First-principles data

formula	case	method	remark	electronic energy of reaction [eV]	free energy change of the reaction at 200 °C, 1 bar of each gas [eV]	free energy change of the reaction at 300 °C, 1 bar of each gas [eV]	free energy change of the reaction at 400 °C, 1 bar of each gas [eV]
HfSi(s) formation via HfF4(g) + 3 SiH3N(CH3)2(g) → HfSi(s) + 3 CH3NCH2(g) + 2 SiF2(g) + 6 H2(g)	-	optB88-vdW//rev-vdW-DF2	this method missed its lab check, putting depositions too far uphill	7.09	2.08	1.20	0.31
the reaction MoCp2Cl2(g) + 10/3 O3(g) → Mo(s) + Cl2(g) + 10 CO(g) + 5 H2(g)	-	r2SCAN+rVV10//rev-vdW-DF2	this method missed its lab check, putting depositions too far uphill	-10.39	-20.08	-21.81	-23.54
reaction Sc(acac)3(g) + SiH4(g) → ScSi(s) + 9/2 C2H2(g) + 6 CO(g) + 8 H2(g)	acac: acetylacetonate	rev-vdW-DF2	this method missed its lab check, putting depositions too far uphill	24.76	11.24	8.87	6.50
reaction Ni(EtCp)2(g) + 2 SiH2Cl2(g) → NiSi2(s) + 2 cyclo[C(CHCH3)CHCHCHCH](g) + H2(g) + 4 HCl(g)	-	rev-vdW-DF2	this method missed its lab check, putting depositions too far uphill	3.18	0.32	-0.20	-0.72
reaction 5 Ti(C6H6)2(g) + 3 SiH3CH3(g) → Ti5Si3(s) + 10 C6H6(g) + 3/2 C2H4(g) + 6 H2(g)	-	optB88-vdW//rev-vdW-DF2	this method missed its lab check, putting depositions too far uphill	-3.33	-9.22	-10.37	-11.52
the reaction 2 MoH2Cp2(g) + 15/16 (CH3)2NNH2(g) → Mo2N(s) + 67/16 CpH(g) + 15/16 CH4(g) + 7/8 NH3(g)	-	r2SCAN+rVV10//rev-vdW-DF2	this method missed its lab check, putting depositions too far uphill	-1.66	-4.11	-4.62	-5.11
reaction 5 HfBr4(g) + 8 SiHCl3(g) + 10 H2(g) → Hf5Si4(s) + 4 SiCl4(g) + 20 HBr(g) + 8 HCl(g)	-	r2SCAN+rVV10//rev-vdW-DF2	this method missed its lab check, putting depositions too far uphill	27.79	22.02	20.89	19.78
reaction Ni(dmap)2(g) + 2 BH3(g) → Ni(s) + 2 BH2OCH(CH2N(CH3)2)(CH3)(g) + H2(g)	dmap: 1-dimethylamino-2-propoxide	optB88-vdW//rev-vdW-DF2	this method missed its lab check, putting depositions too far uphill	-4.37	-4.20	-4.18	-4.17
reaction Pt(acac)2(g) + 6 H2O(g) → Pt(s) + 10 CO(g) + 13 H2(g)	acac: acetylacetonate	optB88-vdW//rev-vdW-DF2	this method missed its lab check, putting depositions too far uphill	14.41	0.95	-1.22	-3.41
the reaction Cu(hfac)(vtms)(g) + 8/3 NH3(g) → Cu(s) + vtms(g) + 3/2 C2H2(g) + 2 CO(g) + 4/3 N2(g) + 6 HF(g)	hfac: hexafluoroacetylacetonate, vtms: vinyltrimethylsilane, SiC5H12	optB88-vdW//rev-vdW-DF2	this method missed its lab check, putting depositions too far uphill	4.50	-2.26	-3.52	-4.79
reaction Ir(acac)3(g) + 3/2 SiH4(g) → Ir(s) + 3/2 SiH3OC(CH3)(CHC(CH3)(O))(g) + 3 C2H4(g) + 3/2 CO2(g)	acac: acetylacetonate	optB88-vdW//rev-vdW-DF2	this method missed its lab check, putting depositions too far uphill	0.57	-2.45	-3.05	-3.64
the reaction ZrCl4(g) + Si2Cl6(g) + 5 H2(g) → ZrSi2(s) + 10 HCl(g)	-	optB88-vdW//rev-vdW-DF2	this method missed its lab check, putting depositions too far uphill	8.57	6.48	6.05	5.62